DFT results

According to transition-state theory on rev-vdW-DF2//r²SCAN+rVV10, the reaction O-H* + WF6 → O-WF5* + HF at a full inhibitor layer of bis(dimethylamino)dimethylsilane (bound by SiMe2(NMe2)2 + H* → SiC4H12N* + C2H7N; 2.1 per nm²) on OH-terminated amorphous SiO2 (4.1 OH nm⁻²) (1.45 nm² surface unit cell, gas-phase pressure of 10 Pa) (remark: not checked against measurements; one patch of a glass that a learned potential made; the slab has a lower form; with estimated vibrations) has a log10 of the net rate per site in s⁻¹ at 250 °C, ignoring competing reactions of -11.3, a log10 of the net rate per site in s⁻¹ at 400 °C, ignoring competing reactions of -9.1 and a log10 of the net rate per site in s⁻¹ at 550 °C, ignoring competing reactions of -7.6.
According to transition-state theory on HSE06-D3(BJ)//r²SCAN+rVV10, the reaction [C2F3O2]* + MoO2Cl2 → Cl* + [C2F3O2]MoO2Cl at a full inhibitor layer of CF3COOH (bound by CF3COOH + NH2* → C2O2F3* + NH3; 3.4 per nm²) on a-Si3N4 surface bearing 4.3 NH2 groups and 4.3 NH groups per nm² (1.16 nm² surface unit cell, gas-phase pressure of 10 Pa) (remark: not checked against measurements; its edge-sharing tetrahedra may be unusually reactive; one patch of a glass that a learned potential made; the slab has a lower form; with estimated vibrations) has a log10 of the net rate per site in s⁻¹ at 250 °C, ignoring competing reactions of -13.2, a log10 of the net rate per site in s⁻¹ at 400 °C, ignoring competing reactions of -10.4 and a log10 of the net rate per site in s⁻¹ at 550 °C, ignoring competing reactions of -8.6.
At the transition-state theory on rev-vdW-DF2//r²SCAN+rVV10 level, the reaction aniline → NHPh* + H* (by N-H scission, on the surface's metal atoms) on (110)-oriented W with a (2×1) superstructure of O in threefold hollows (one O per two surface W atoms) (1.13 nm² surface unit cell, gas-phase pressure of 10 Pa) (remark: this method missed its lab check on sticking probabilities; assumes that the H is carried off; with estimated vibrations) shows a log10 of the net rate per site in s⁻¹ at 150 °C, ignoring competing reactions of 0.8, a log10 of the net rate per site in s⁻¹ at 250 °C, ignoring competing reactions of 0.5, a log10 of the net rate per site in s⁻¹ at 350 °C, ignoring competing reactions of 0.3 and a log10 of the net rate per site in s⁻¹ at 450 °C, ignoring competing reactions of 0.1.
According to transition-state theory on rev-vdW-DF2//r²SCAN+rVV10, the reaction Ru(PhEt)(Et-chd) → Ru(PhEt)* + Et-chd* (Ru(PhEt)(Et-chd) = (1-ethyl-1,4-cyclohexadiene)(ethylbenzene)ruthenium) at a full inhibitor layer of pyridine (bound by pyridine → pyridine*; 2.5 per nm²) on bare Ru(0001) (1.57 nm² cell, gas at 10 Pa) (remark: not checked against measurements; from a constrained structure, not a true saddle; its electronic state is in doubt; the final products' energy is unknown; the inhibitors move aside, over an unknown barrier; with estimated vibrations) has a log10 of the net rate per site in s⁻¹ at 150 °C, ignoring competing reactions of -48.8, a log10 of the net rate per site in s⁻¹ at 250 °C, ignoring competing reactions of -39.5 and a log10 of the net rate per site in s⁻¹ at 350 °C, ignoring competing reactions of -33.2.
At the transition-state theory on optB88-vdW//r²SCAN+rVV10 level, the reaction OH* + MeSO3H → O3SMe* + H2O (MeSO3H = methanesulfonic acid) on OH-terminated amorphous Al2O3 (7.2 OH nm⁻²) (1.11 nm² surface unit cell, gas-phase pressure of 10 Pa) (remark: r2SCAN+rVV10 missed its lab check on sticking probabilities; an upper limit; no saddle was found; one patch of a glass that a learned potential made; the slab has a lower form; with estimated vibrations) shows a log10 of the net rate per site in s⁻¹ at 150 °C, ignoring competing reactions of 4.4, a log10 of the net rate per site in s⁻¹ at 250 °C, ignoring competing reactions of 4.2, a log10 of the net rate per site in s⁻¹ at 350 °C, ignoring competing reactions of 4.0 and a log10 of the net rate per site in s⁻¹ at 450 °C, ignoring competing reactions of 3.8.